DFT results

WRh3As5 (C2/m, monoclinic) by r2SCAN+rVV10 => magnetic moment 0.00 μB per atom